DFT results

Bi₁₆Mg₇InO₄₈ (Fmmm, #69) / r2SCANh / E_form -1.3 eV per atom
Y₃ZnGa₂ (Cmcm, #63) / DFT (r2SCAN) / E_form -0.6 eV per atom
V2GaN (P63/mmc), no spin / DFT (r2SCAN) / E_form -0.9 eV per atom
β-NaAlO₂ / r2SCAN+rVV10 / E_form -2.8 eV per atom; vs measured: formation enthalpy -1133 kJ/mol (298 K)
MgC20N2F28 (P-1) / r2SCAN+rVV10 / E_form -1.2 eV per atom
Ba4CaMgSi8B4O28 (Cm) / PBE0 / E_form -3.0 eV per atom
Ti₅Co₂Zn₄ (Pbam, #55) / DFT (r2SCAN) / E_form -0.3 eV per atom
Mg₇NiMo₁₆O₃₂ (C2, #5) / r2SCAN+U / E_form -2.2 eV per atom
Ti₃Zn₃N (Fd-3m, #227) / DFT (r2SCAN) / E_form -0.8 eV per atom
Ag₂MgGeTe₄ (I-4, #82) / DFT (r2SCAN) / E_form -0.3 eV per atom
TiSe₂ (R-3m, #166), no spin / r2SCAN+rVV10 / E_form -1.3 eV per atom
Ca₂HfO₄ (Pbca, #61) / DFT (r2SCAN) / E_form -3.5 eV per atom
HfCr2 (Fd-3m), no spin / DFT (r2SCAN) / E_form 0.1 eV per atom
Na₆Hf₂O₇ (P-1, #2) / r2SCAN+rVV10 / E_form -2.6 eV per atom
L21 Ni₂HfSn / DFT (r2SCAN) / E_form -0.5 eV per atom
Cd4ZnSe5 (R3m) / hybrid DFT (HSE06) / E_form -0.8 eV per atom
Rb₃As (P6₃/mmc, #194) / optB86b-vdW / E_form -0.3 eV per atom
Bi₁₄Te₁₃Se₈ (R-3, #148) / r2SCAN+rVV10 / E_form -0.3 eV per atom
Sc₂AlN (C2/c, #15) / DFT (r2SCAN) / E_form -1.2 eV per atom
fergusonite LaNbO₄ (C2/c, #15) / r2SCAN+rVV10 / E_form -3.5 eV per atom
In₄Se₃S₂ (P2₁/m, #11) / HSEsol / E_form -0.6 eV per atom
Tb₁₀In₃Sb₃ (P-62m, #189), no spin / r2SCAN+rVV10 / E_form -0.9 eV per atom
takedaite (Ca₃(BO₃)₂) / DFT (r2SCAN) / E_form -3.1 eV per atom; vs measured: formation enthalpy -3429.1 kJ/mol (298 K)
rock-salt HfN (Fm-3m) / DFT (r2SCAN) / E_form -1.9 eV per atom; vs measured: formation enthalpy -369.2 kJ/mol (298.15 K)
Ga₂BiP (P-4m2, #115) / r2SCAN+rVV10 / E_form -0.1 eV per atom
DyPdGe (Imm2, #44) / DFT (r2SCAN) / E_form -1.1 eV per atom
Hf₄NbN₄ (I4/m, #87) / DFT (PBEsol) / E_form -1.7 eV per atom
In6Sn7 (R-3m) / r2SCAN+rVV10 / E_form 0.1 eV per atom
Sc16HfCo24Ir7 (C2/m) / DFT (r2SCAN) / E_form -0.4 eV per atom
Ni3Pt7 (P4/mmm) / DFT (r2SCAN) / E_form -0.1 eV per atom; vs measured: Pt0.7Ni0.3 (alloy, Fm-3m): formation enthalpy -7.238 kJ/mol, or -0.07502 eV/atom (298 K, solid solution, from solid Pt and Ni)
SmBiOS2 (P4/nmm) / r2SCAN+rVV10 / E_form -1.9 eV per atom
Co₂Al₉ (P2₁/c, #14) / DFT (r2SCAN) / E_form -0.3 eV per atom; vs measured: formation enthalpy -330 kJ/mol